Calculated properties

## TiNbTe<sub>4</sub> (titanium niobium telluride) (P2/m, No. 10)
r2SCAN+rVV10 results
mass per unit volume: 6.62 g/cc
E<sub>compound</sub> − E<sub>competing</sub> phases: 25 meV atom⁻¹
cohesive energy: 4.28 eV/atom
N(E<sub>F</sub>): 0.59 per eV per atom